First-principles data

[rev-vdW-DF2] Mo(CH2CHCH2)Cp(CO)2 adsorbed on Mo(321) precovered with 1.8 (Cp) per nm², 1.67 nm² cell (remark: an adsorbate's ring lies on the surface, and has nearly left its metal; it may split as it lands): shortest adsorbate-surface Mo-Mo bond length = 2.59 Å, d_min(C–Mo), adsorbate C to surface Mo = 2.10 Å, d_min(H–Mo), adsorbate H to surface Mo = 1.92 Å, d_min(O–Mo), adsorbate O to surface Mo = 2.12 Å, longest C–H bond in the adsorbed species = 1.23 Å, longest Mo–C bond in the adsorbed species = 2.53 Å
[rev-vdW-DF2] CH₃-precovered (7.4 nm⁻²), Si-terminated Mo₃Si(110) with adsorbed MoO₂Cl₂, 1.35 nm² surface supercell (remark: the surface itself rearranges; the layer rearranges into a higher form than its reference, and a lower one may exist; the layer has a lower arrangement that the search missed): shortest adsorbate-surface Mo-Mo bond length = 2.46 Å, d_min(Mo–Si), adsorbate Mo to surface Si = 2.76 Å, d_min(Cl–Si), adsorbate Cl to surface Si = 2.38 Å, d_min(O–Si), adsorbate O to surface Si = 1.76 Å, d_min(O–Mo), adsorbate O to surface Mo = 2.18 Å, longest Mo–Cl bond in the adsorbed species = 2.51 Å